Within r²SCAN, Y2Rh9B6 in P6/mmm (remark: metallic, and in good metals electrons carry most of the heat) is found to have a Wiedemann–Franz estimate of κe at room temperature of 63 W m-1 K-1, a B/G ratio of 2.01, a longitudinal speed of sound of 6.56 km s⁻¹, a speed of sound (transverse waves) of 3.58 km s⁻¹, a vm of 4.00 km s⁻¹, a Debye temperature of 500 K and a minimum lattice thermal conductivity of 1.3 W m-1 K-1.